Simulation summary

Q: What does PET-OMat-S (machine-learned potential) give for Al2Ga2Sb3P (space group Cmm2)?
A: The volume is 27.6 Å³ per atom.

Task: estimate the PBEsol result for Ba2LaTaO6 (space group C2/m) (under an applied pressure of 5 GPa).
Answer: lowest optical phonon at the zone centre (negative if imaginary) 71.57 cm⁻¹

Q: What does bond-order (force field) give for Cd5Se3Te2 (space group R3m) (+1.5% uniaxial deformation along [0001]) (remark: without LO-TO splitting)?
A: The highest zone-center phonon is 215 cm⁻¹.

Task: estimate the PBEsol result for Mg2Sb2SeS3I2 (space group Cm).
Answer: volume 24.9 Å³ per atom

Task: estimate the SevenNet-l3i5 (machine-learned potential) result for Bi4As2SeS3 (space group Cm).
Answer: transverse speed of sound in a polycrystal 1.182 km/s and elastic Debye temperature 129.3 K

Q: What does HSE06 give for TiRhAu (space group C2/c)?
A: The bulk modulus is 198 GPa.

Task: estimate the PET-OMAD-S+D3(BJ) (machine-learned potential) result for CaAsS3 (space group R-3).
Answer: formation energy -0.94 eV per atom

Q: What does PBEsol give for GaAl3N2As2 (space group Cmm2) (remark: without LO-TO splitting)?
A: The highest zone-center phonon is 552 cm⁻¹.